Relaxed structures from a DFT study of C on B's site next to interstitial H in BN (P63/mmc); at the measured lattice

They can include metastable forms, forms that only their symmetry keeps from distorting, and reference structures, such as a clean host or a free molecule. Many lattices were held, and may come from another functional. Learned potentials proposed many of the starting structures, and made any amorphous part.

A supercell with the defect (83 B, 1 C, 1 H and 84 N atoms, charge +1, net moment 1 μB), relaxed in HSE06:
169
Lattice="-8.764 6.5056 -6.661 -8.764 6.5056 6.661 8.764 6.5056 -6.661" pbc="T T T"
N 0 11.571 -11.678
B -1.252 12.293 -11.669
N -1.252 13.739 -11.669
B -6.268 9.382 -8.316
B -3.764 9.381 -8.322
B -1.257 9.379 -8.326
B 1.251 9.379 -8.326
B 3.757 9.381 -8.321
N -5.018 10.103 -8.319
N -2.511 10.102 -8.324
N -0.003 10.102 -8.323
N 2.504 10.102 -8.324
B -2.509 11.548 -8.326
B -0.003 11.548 -8.329
B -5.015 11.552 -8.322
N -6.267 12.281 -8.319
N -3.762 12.272 -8.325
N -1.256 12.271 -8.324
B -6.265 13.726 -8.317
B -3.759 13.717 -8.327
B -1.255 13.717 -8.329
N -5.013 14.444 -8.327
N -2.509 14.441 -8.328
B -5.004 15.884 -8.333
N -6.265 16.613 -8.345
N -6.26 5.064 -5.008
N -3.756 5.063 -4.999
N -1.252 5.061 -4.998
N 1.252 5.061 -4.998
N 3.757 5.063 -4.999
N 6.26 5.064 -5.008
B -7.512 5.788 -5.008
B -5.008 5.787 -5.001
B -2.504 5.784 -4.999
B 0 5.782 -5
B 2.505 5.784 -4.999
B 5.008 5.787 -5.001
N -7.512 7.233 -5.008
N -5.007 7.233 -5.001
N -2.504 7.23 -5.001
N 0 7.229 -5.001
N 2.504 7.23 -5
N 5.008 7.233 -5.001
B -1.253 7.947 -5.006
B 1.253 7.947 -5.006
B -8.764 7.956 -5.001
B -6.259 7.956 -5
B -3.756 7.953 -5.001
B 3.756 7.953 -5
B 6.26 7.956 -5
N -8.764 9.401 -4.999
N -6.259 9.401 -4.998
N -3.754 9.401 -5
N -1.251 9.398 -5.004
N 1.252 9.398 -5.004
N 3.755 9.401 -5
B -10.016 10.124 -4.996
B -7.512 10.124 -4.996
B -5.009 10.124 -4.999
B -2.507 10.121 -5.006
B 0 10.103 -5.002
B 2.507 10.121 -5.006
N -10.016 11.57 -4.995
N -7.512 11.57 -4.995
N -5.008 11.57 -4.999
N -2.505 11.57 -5.003
B -8.764 12.292 -4.994
B -6.262 12.293 -4.996
B -3.762 12.294 -5.004
B -1.268 12.301 -5.001
N -8.764 13.739 -4.998
N -6.261 13.738 -4.998
N -3.757 13.738 -5.001
N -1.253 13.737 -5.004
B -10.015 14.461 -4.998
B -7.513 14.461 -4.998
B -5.011 14.462 -4.999
B -2.509 14.464 -5.005
N -10.016 15.907 -5.007
N -7.512 15.907 -5.007
N -5.009 15.907 -5.001
B -8.764 16.63 -5.007
B -6.26 16.63 -5.002
N 0 11.568 -4.925
H -0.003 11.555 -3.133
C -0.003 11.553 -1.935
B -2.502 2.876 -1.654
B -0.003 2.889 -1.668
N -3.753 3.597 -1.658
N -1.253 3.603 -1.661
N 1.247 3.603 -1.661
B -6.261 5.042 -1.665
B -3.756 5.046 -1.661
B -1.255 5.052 -1.657
B 1.248 5.052 -1.658
N -7.514 5.765 -1.662
N -5.008 5.766 -1.663
N -2.504 5.775 -1.657
N -0.003 5.777 -1.656
B -7.515 7.212 -1.667
B -5.012 7.211 -1.666
B -2.506 7.22 -1.656
N -8.767 7.934 -1.666
N -6.262 7.935 -1.667
N -3.757 7.938 -1.665
B -11.27 9.381 -1.667
B -8.767 9.381 -1.667
B -6.265 9.381 -1.667
B -3.766 9.379 -1.672
B -1.264 9.392 -1.667
B 1.257 9.392 -1.668
N -12.526 10.105 -1.666
N -10.02 10.104 -1.666
N -7.514 10.104 -1.665
N -5.008 10.105 -1.666
N -2.505 10.107 -1.684
N -0.003 10.146 -1.676
B -15.03 11.541 -1.668
B -12.528 11.549 -1.658
B -10.021 11.549 -1.665
B -7.513 11.549 -1.665
B -5.006 11.549 -1.657
B -2.505 11.541 -1.667
N -11.278 12.271 -1.661
N -8.767 12.271 -1.665
N -6.256 12.271 -1.66
N -1.221 12.256 -1.675
B -13.78 13.719 -1.651
B -11.274 13.717 -1.661
B -8.767 13.717 -1.665
B -6.26 13.717 -1.661
B -3.755 13.719 -1.65
B -1.244 13.726 -1.666
N -12.531 14.439 -1.657
N -10.022 14.439 -1.663
N -7.513 14.439 -1.663
N -5.003 14.439 -1.657
B -0.003 7.221 -1.65
N -1.249 7.954 -1.648
N 1.243 7.954 -1.649
N -13.792 12.272 -1.65
N -3.742 12.272 -1.649
N -15.039 14.432 -1.648
N -2.495 14.432 -1.648
N -2.504 2.896 1.663
B -3.755 3.618 1.662
N -6.259 5.064 1.658
N -3.755 5.064 1.662
B -7.495 5.795 1.66
B -5.002 5.788 1.657
B -2.502 5.787 1.665
N -7.51 7.232 1.657
N -5.007 7.232 1.66
N -2.503 7.233 1.663
B -8.764 7.957 1.654
B -6.254 7.958 1.656
B -3.753 7.956 1.662
N -11.269 9.4 1.66
N -8.764 9.398 1.661
N -6.259 9.4 1.66
N -3.755 9.401 1.66
B -12.522 10.124 1.662
B -10.017 10.122 1.66
B -7.51 10.122 1.66
B -5.006 10.124 1.662
B -2.503 10.124 1.659
N -7.549 5.751 4.986
B -7.526 7.22 4.995
N -8.767 7.938 4.979
